Q: What does r²SCAN give for a Zn atom (bonded to 4 O at 1.91 to 2.05 Å) in amorphous gallium zinc oxide with an atomic Ga:Zn ratio of 1:5 (quenched structure 7, no defects) (remark: such values missed their lab check; a learned potential made the glass)?
A: The ⁶⁷Zn NQCC (C_Q) is 22.3 MHz and the asymmetry parameter of the nuclear quadrupole interaction is 0.70.

Task: estimate the LAK on r2SCAN geometries result for a Zn atom (bonded to 4 O; 2.24 Å from the defect) at interstitial H (charge -1; as a hydroxyl; nearest metals Zn at 2.2 Å, Zn at 2.2 Å, Zn at 2.6 Å, In at 2.7 Å and In at 2.9 Å) in amorphous indium zinc oxide with an atomic In:Zn ratio of 1:2 (remark: such values missed their lab check; a learned potential made the glass; it may ionize in a larger cell; metals trap two of the electrons, and in HSE06 such forms are almost never as stable as charge +1).
Answer: ⁶⁷Zn NQCC (C_Q) 22.3 MHz

Q: What does r²SCAN give for a Zn atom (bonded to 4 O; 3.90 Å from the defect) (the higher in coupling of 2 such) at an O vacancy (charge 0; the missing O was bonded to 1 Ga and 3 Zn; nearest metals Zn at 1.4 Å, Zn at 1.8 Å, Zn at 2.1 Å, Ga at 2.2 Å and Ga at 3.5 Å) in amorphous Ga-Zn oxide (Ga:Zn = 1:1) (remark: such values missed their lab check; a learned potential made the glass)?
A: The ⁶⁷Zn NQCC (C_Q) is 27.5 MHz and the asymmetry parameter of the nuclear quadrupole interaction is 0.85.

Task: estimate the r²SCAN result for a Zn atom (bonded to 4 O; 3.30 Å from the defect) at an O vacancy (charge 0; the missing O was bonded to 2 In and 1 Ga; nearest metals In at 1.6 Å, Ga at 1.7 Å, In at 2.4 Å, Zn at 3.3 Å and In at 3.6 Å) in amorphous In-Ga-Zn oxide (In:Ga:Zn = 5:1:6) (remark: such values missed their lab check; a learned potential made the glass; it may ionize in a larger cell).
Answer: ⁶⁷Zn NQCC (C_Q) 31.2 MHz and asymmetry parameter of the nuclear quadrupole interaction 0.22

Q: What does LAK on r2SCAN geometries give for a Zn atom (bonded to 4 O; 3.85 Å from the defect) at an O vacancy with one H 2.2 Å away (charge -1; as H on metal; the missing O was bonded to 4 Zn; the metals nearest to the vacant site are Zn at 1.6 Å, Zn at 1.6 Å, Zn at 1.9 Å, Zn at 2.3 Å and Zn at 3.4 Å) in amorphous indium zinc oxide with an atomic In:Zn ratio of 1:5 (remark: such values missed their lab check; a learned potential made the glass; it may ionize in a larger cell; metals trap two of the electrons, and in HSE06 such forms are almost never as stable as charge +1)?
A: The ⁶⁷Zn NQCC (C_Q) is 26.0 MHz.

Q: What does HSE06 on r2SCAN geometries give for a Zn atom (bonded to 5 O; to 4 O without the defect; 2.52 Å from the defect) at an O vacancy holding two H (charge +2; as one H on metal and a hydroxyl; the missing O was bonded to 1 Ga and 3 Zn; nearest metals Ga at 1.7 Å, Zn at 2.3 Å, Zn at 2.8 Å, Zn at 3.0 Å and Zn at 3.4 Å) in amorphous Ga-Zn oxide (Ga:Zn = 1:2) (remark: such values missed their lab check; a learned potential made the glass)?
A: The ⁶⁷Zn NQCC (C_Q) is 18.7 MHz.

Q: What does HSE06 on r2SCAN geometries give for a Zn atom (bonded to 4 O; 3.96 Å from the defect) at an O vacancy with one H 3.4 Å away (charge -1; as H on metal; the missing O was bonded to 4 Zn; the metals nearest to the vacant site are In at 1.8 Å, Zn at 1.9 Å, Zn at 1.9 Å, Zn at 2.7 Å and Zn at 3.1 Å) in amorphous indium zinc oxide with an atomic In:Zn ratio of 1:3 (remark: such values missed their lab check; a learned potential made the glass; it may ionize in a larger cell; metals trap two of the electrons, and in HSE06 such forms are almost never as stable as charge +1)?
A: The ⁶⁷Zn NQCC (C_Q) is 24.0 MHz.